{"compound": "In₁₃Pd₆Yb₂", "space_group": "C2/m", "method": "DFT-r2SCAN", "interband part of Im ε(ω) at a photon energy of 0.5 eV": 101, "interband part of Im ε(ω) at a photon energy of 0.75 eV": 61, "interband part of Im ε(ω) at a photon energy of 1 eV": 50, "interband part of Im ε(ω) at a photon energy of 1.25 eV": 40, "interband part of Im ε(ω) at a photon energy of 1.5 eV": 33, "interband part of Im ε(ω) at a photon energy of 2 eV": 23}
{"compound": "Zr₂MgSc₉", "space_group": "P4/mmm", "method": "DFT-r2SCAN", "heat of formation [eV per atom]": 0.05}
{"compound": "12R-lead iodide", "method": "r2SCAN+rVV10", "valence-band separation Ev1 − Ev2 [eV]": 0.30}
{"compound": "Al₂Pt₅Sc", "space_group": "I4/mmm", "method": "DFT-r2SCAN", "3d orbital population per Sc atom (occupied states)": 1.8, "DOS-weighted average of E − EF over occupied Sc 3d states [eV]": -3.24, "5d orbital population per Pt atom (occupied states)": 9.0, "DOS-weighted average of E − EF over occupied Pt 5d states [eV]": -3.89, "3p orbital population per Al atom (occupied states)": 2.2, "DOS-weighted average of E − EF over occupied Al 3p states [eV]": -5.30}